Crystal & Case & Method & Remark & Bond dissociation energy at 0 K [eV] \\
\hline
unimolecular gas-phase decomposition of IrCl(CO)3 to IrCl(CO)2 + CO & - & CCSD(T)//ωB97X-D3(BJ) & not checked against measurements & 1.40 \\
the gas-phase dissociation ZnHI → ZnI + H & - & PBE0-D3(BJ)//ωB97X-D3(BJ) & not checked against measurements & 3.10 \\
Fe(PF3)(g) dissociating to Fe(g) and PF3(g) & - & CCSD(T)//ωB97X-D3(BJ) & not checked against measurements; a ground state's spin is unsure & -0.15 \\
gas-phase dissociation SnCl3(OSiMe3) → SnCl3 + OSiMe3 & - & r²SCAN-D4//ωB97X-D3(BJ) & not checked against measurements & 3.62 \\
reaction MnCl(g) → Mn(g) + Cl(g) & - & CCSD(T)//ωB97X-D3(BJ) & not checked against measurements & 3.46 \\
gas-phase dissociation Htriaz → (CH3)2CHNNNH + iPr & parent molecule: 1,3-diisopropyltriazene & r²SCAN-D4//ωB97X-D3(BJ) & not checked against measurements & 2.76 \\
gas-phase dissociation HfEt(NMe2)2 → Hf(NMe2)2 + C2H5 & - & ωB97M-V//ωB97X-D3(BJ) & not checked against measurements & 2.65 \\
the gas-phase dissociation Hf(MeCp)(NMe2)2 → Hf(NMe2)2 + MeCp & - & ωB97M-V//ωB97X-D3(BJ) & not checked against measurements & 4.12 \\
cleavage of the TeF4–F bond in gas-phase TeF5 & - & CCSD(T)//ωB97X-D3(BJ) & not checked against measurements & 1.72 \\
gas-phase dissociation CuCp(thf) → CuCp + THF & thf: tetrahydrofuran & ωB97M-V//ωB97X-D3(BJ) & not checked against measurements & 1.05 \\
gas-phase dissociation i-C3F7OCH3 → i-C3F7 + OCH3 & parent molecule: heptafluoroisopropyl methyl ether & r²SCAN-D4//ωB97X-D3(BJ) & not checked against measurements & 3.56 \\
gas-phase dissociation Si(O)Me2 → SiMe2 + O & - & ωB97M-V//ωB97X-D3(BJ) & not checked against measurements & 6.53 \\
cleavage of the ScF–F bond in gas-phase ScF2 & - & r²SCAN-D4//ωB97X-D3(BJ) & not checked against measurements & 6.60 \\
the gas-phase dissociation SiO(OH) → SiO + OH & - & r²SCAN-D4//ωB97X-D3(BJ) & not checked against measurements & 2.85 \\
the gas-phase dissociation BCl3(AsH3) → BCl3 + AsH3 & - & CCSD(T)//ωB97X-D3(BJ) & not checked against measurements & -0.06 \\
gas-phase dissociation BH(OiPr) → BH + OiPr & - & r²SCAN-D4//ωB97X-D3(BJ) & not checked against measurements & 5.48 \\
gas-phase dissociation Ru(dmbd)(CO)3 → Ru(dmbd)(CO)2 + CO & dmbd: 2,3-dimethylbutadiene & PBE0-D3(BJ)//ωB97X-D3(BJ) & not checked against measurements & 1.84 \\
Ti(SH)(g) dissociating to Ti(g) and SH(g) & - & CCSD(T)//ωB97X-D3(BJ) & not checked against measurements; a ground state's spin is unsure & 3.00 \\
gas-phase dissociation Mo(NtBu)2(NMe2)2 → Mo(NtBu)(NMe2)2 + NtBu & - & ωB97M-V//ωB97X-D3(BJ) & not checked against measurements; a ground state's spin is unsure & 4.69 \\
gas-phase dissociation SiMeCl3 → SiCl3 + CH3 & - & PBE0-D3(BJ)//ωB97X-D3(BJ) & not checked against measurements & 3.86 \\
gas-phase dissociation SnMe3(NEt2) → SnMe3 + NEt2 & - & B2GP-PLYP-D3(BJ)//ωB97X-D3(BJ) & not checked against measurements & 2.75 \\
gas-phase dissociation MgH(tBu) → MgH + tBu & - & ωB97M-V//ωB97X-D3(BJ) & not checked against measurements & 2.09 \\
unimolecular gas-phase decomposition of Ge(NH2)4 to Ge(NH2)3 + NH2 & - & r²SCAN-D4//ωB97X-D3(BJ) & not checked against measurements & 3.46 \\
the gas-phase dissociation YCl3(OMe2) → YCl2(OMe2) + Cl & - & r²SCAN-D4//ωB97X-D3(BJ) & not checked against measurements & 5.59 \\